Computed values

Compound & Symmetry & Theory & Bulk modulus B$_0$ [GPa] \\
\hline
CsSc$_{26}$C$_{20}$ (cesium scandium carbide) & Fm$\bar{3}$m, cubic & r2SCAN & 118 \\